First-principles data

At the DFT (r2SCAN) level, Au4GaSb2Sn (No. 139) shows a number of electrons in occupied 5s states per Sn atom of 1.7, a band center ε_5s − EF of occupied Sn states of -7.04 eV, a number of electrons in occupied 5p states per Sn atom of 2.5, a band center ε_5p − EF of occupied Sn states of -3.34 eV, a number of electrons in occupied 5s states per Sb atom of 1.8 and a band center ε_5s − EF of occupied Sb states of -9.33 eV.
According to DFT (r2SCAN), OPaS2Tl (No. 123) has a number of electrons in occupied 5f states per Pa atom of 1.6, an occupied Pa 5f band centre relative to the VBM of -2.29 eV, a number of electrons in occupied 2p states per O atom of 4.4, an occupied O 2p band centre relative to the VBM of -3.84 eV, a number of electrons in occupied 3p states per S atom of 4.5 and an occupied S 3p band centre relative to the VBM of -1.62 eV.
According to DFT (r2SCAN), C3Cu3Mn2Sc4 (No. 15) has a number of electrons in occupied 2p states per C atom of 3.5 and a band center ε_2p − EF of occupied C states of -2.97 eV.
At the r2SCAN+U level, FeNa2O8P2Zn (No. 14) shows a number of electrons in occupied 3d states per Zn atom of 10, an occupied Zn 3d band centre relative to the VBM of -5.55 eV, a number of electrons in occupied 3d states per Fe atom of 6.2, an occupied Fe 3d band centre relative to the VBM of -3.05 eV, a number of electrons in occupied 3p states per P atom of 1.1 and an occupied P 3p band centre relative to the VBM of -6.48 eV.
At the r2SCAN+rVV10 level, C13H11BrO2 (No. 4) shows a number of electrons in occupied 4p states per Br atom of 5.0 and an occupied Br 4p band centre relative to the VBM of -2.73 eV.
At the DFT (r2SCAN) level, La3Pd7Sb4 (C2/m) shows a number of electrons in occupied 5d states per La atom of 2.1, a band center ε_5d − EF of occupied La states of -2.57 eV, a number of electrons in occupied 4f states per La atom of 0.2, a band center ε_4f − EF of occupied La states of -1.92 eV, a number of electrons in occupied 4d states per Pd atom of 9.3 and a band center ε_4d − EF of occupied Pd states of -2.91 eV.
According to r2SCAN+rVV10, Fr2SnTeS2 (C2/m) has a number of electrons in occupied 5s states per Sn atom of 1.2, an occupied Sn 5s band centre relative to the VBM of -7.96 eV, a number of electrons in occupied 5p states per Sn atom of 2.1, a number of electrons in occupied 5s states per Te atom of 1.8, an occupied Te 5s band centre relative to the VBM of -9.76 eV and a number of electrons in occupied 5p states per Te atom of 4.8.
According to DFT (r2SCAN), PSn2Zr6 (No. 189) has a number of electrons in occupied 3p states per P atom of 3.7 and a band center ε_3p − EF of occupied P states of -4.36 eV.
At the DFT (r2SCAN) level, AgAu2Mn (No. 225) shows a number of electrons in occupied 3d states per Mn atom of 5.4, a band center ε_3d − EF of occupied Mn states of -3.59 eV, a number of electrons in occupied 4d states per Ag atom of 9.8, a band center ε_4d − EF of occupied Ag states of -4.82 eV, a number of electrons in occupied 5d states per Au atom of 9.8 and a band center ε_5d − EF of occupied Au states of -4.69 eV.
According to r2SCAN+U, CrO12P3SnSr (No. 148) has a number of electrons in occupied 3p states per P atom of 1.0, an occupied P 3p band centre relative to the VBM of -5.57 eV, a number of electrons in occupied 2p states per O atom of 5.1 and an occupied O 2p band centre relative to the VBM of -3.34 eV.
According to DFT (r2SCAN), Ba(OH)Br (P63mc) has a number of electrons in occupied 5p states per Ba atom of 5.9, an occupied Ba 5p band centre relative to the VBM of -10.12 eV, a number of electrons in occupied 2p states per O atom of 5.3, an occupied O 2p band centre relative to the VBM of -1.37 eV, a number of electrons in occupied 1s states per H atom of 0.3 and an occupied H 1s band centre relative to the VBM of -4.00 eV.
According to DFT (r2SCAN), NaInCr4S8 (F-43m) has a number of electrons in occupied 5s states per In atom of 1.0, an occupied In 5s band centre relative to the VBM of -6.55 eV, a number of electrons in occupied 5p states per In atom of 1.5, a number of electrons in occupied 3d states per Cr atom of 4.7, an occupied Cr 3d band centre relative to the VBM of -1.82 eV and a number of electrons in occupied 3p states per S atom of 4.7.
According to DFT (r2SCAN), BLaNPt (No. 129) has a number of electrons in occupied 5d states per La atom of 1.7, a band center ε_5d − EF of occupied La states of -3.58 eV, a number of electrons in occupied 4f states per La atom of 0.2, a band center ε_4f − EF of occupied La states of -2.92 eV, a number of electrons in occupied 5d states per Pt atom of 8.7 and a band center ε_5d − EF of occupied Pt states of -4.52 eV.
At the DFT (r2SCAN) level, LaPtSn2 (No. 63) shows a number of electrons in occupied 5d states per La atom of 2.2, a band center ε_5d − EF of occupied La states of -2.53 eV, a number of electrons in occupied 4f states per La atom of 0.2, a band center ε_4f − EF of occupied La states of -1.77 eV, a number of electrons in occupied 5d states per Pt atom of 9.0 and a band center ε_5d − EF of occupied Pt states of -3.76 eV.
According to DFT (r2SCAN), LaNi2Cu4 (I4/mmm) has a number of electrons in occupied 5d states per La atom of 2.8, a band center ε_5d − EF of occupied La states of -3.15 eV, a number of electrons in occupied 4f states per La atom of 0.2, a band center ε_4f − EF of occupied La states of -2.54 eV, a number of electrons in occupied 3d states per Ni atom of 8.9 and a band center ε_3d − EF of occupied Ni states of -1.46 eV.
At the DFT (r2SCAN) level, Er5Pt3 (P63/mcm) shows a number of electrons in occupied 5d states per Er atom of 2.1, a band center ε_5d − EF of occupied Er states of -2.49 eV, a number of electrons in occupied 5d states per Pt atom of 9.0 and a band center ε_5d − EF of occupied Pt states of -3.84 eV.
At the r2SCAN+U level, K3O12U4 (No. 166) shows a number of electrons in occupied 3p states per K atom of 6.0, an occupied K 3p band centre relative to the VBM of -12.62 eV, a number of electrons in occupied 6d states per U atom of 1.6, an occupied U 6d band centre relative to the VBM of -3.77 eV, a number of electrons in occupied 5f states per U atom of 2.5 and an occupied U 5f band centre relative to the VBM of -1.84 eV.
At the r2SCAN+rVV10 level, C28H40O2 (No. 2) shows a number of electrons in occupied 2p states per C atom of 2.9, an occupied C 2p band centre relative to the VBM of -4.39 eV, a number of electrons in occupied 1s states per H atom of 0.7, an occupied H 1s band centre relative to the VBM of -4.59 eV, a number of electrons in occupied 2p states per O atom of 4.6 and an occupied O 2p band centre relative to the VBM of -2.95 eV.
At the DFT (r2SCAN) level, Ti2CrB6 (P6/mmm) shows a number of electrons in occupied 3d states per Ti atom of 2.9, a band center ε_3d − EF of occupied Ti states of -3.30 eV, a number of electrons in occupied 3d states per Cr atom of 5.0, a band center ε_3d − EF of occupied Cr states of -2.71 eV, a number of electrons in occupied 2p states per B atom of 2.6 and a band center ε_2p − EF of occupied B states of -5.43 eV.
According to r2SCAN+U, barium monoferrite (No. 182) has a number of electrons in occupied 5p states per Ba atom of 5.9, an occupied Ba 5p band centre relative to the VBM of -11.01 eV, a number of electrons in occupied 3d states per Fe atom of 5.8, an occupied Fe 3d band centre relative to the VBM of -4.42 eV, a number of electrons in occupied 2p states per O atom of 5.2 and an occupied O 2p band centre relative to the VBM of -2.08 eV.
At the DFT (r2SCAN) level, AsCoNi (No. 62) shows a number of electrons in occupied 3d states per Co atom of 8.0, a band center ε_3d − EF of occupied Co states of -1.80 eV, a number of electrons in occupied 3d states per Ni atom of 8.9, a band center ε_3d − EF of occupied Ni states of -1.78 eV, a number of electrons in occupied 4s states per As atom of 1.6 and a band center ε_4s − EF of occupied As states of -12.72 eV.
According to r2SCAN+rVV10, AcClSe (No. 62) has a number of electrons in occupied 6d states per Ac atom of 1.7, a number of electrons in occupied 5f states per Ac atom of 0.4, an occupied Ac 5f band centre relative to the VBM of -2.64 eV, a number of electrons in occupied 4p states per Se atom of 4.6, an occupied Se 4p band centre relative to the VBM of -1.24 eV and a number of electrons in occupied 3p states per Cl atom of 5.3.
At the DFT (r2SCAN) level, K3O8PdRh3 (No. 166) shows a number of electrons in occupied 2p states per O atom of 4.9 and an occupied O 2p band centre relative to the VBM of -4.25 eV.
At the r2SCAN+rVV10 level, Al2BrClSe2 (No. 8) shows a number of electrons in occupied 3p states per Al atom of 1.6, a number of electrons in occupied 4p states per Se atom of 4.5, an occupied Se 4p band centre relative to the VBM of -1.90 eV, a number of electrons in occupied 4p states per Br atom of 5.4, an occupied Br 4p band centre relative to the VBM of -1.54 eV and a number of electrons in occupied 3p states per Cl atom of 5.5.